DFT results

crystal	space group	case	theory	result
ordered Cd₀.₂₅Hg₀.₂₅Zn₀.₅S	R3m	-4.5% strain along [11-20], no Poisson relaxation	Stillinger-Weber (force field)	ΔE vs. the undeformed cell 17.95 meV atom⁻¹; longitudinal stress in uniaxial tension (+) or compression (−) -5.393 GPa
ordered Cd₀.₇₅Hg₀.₂₅S₀.₅Se₀.₅	R3m	[0001], [11-20] shear strain component = +2.25%	r2SCAN+D3(BJ)-ATM	ΔE vs. the undeformed cell 0.551 meV atom⁻¹; shear stress τ 0.292 GPa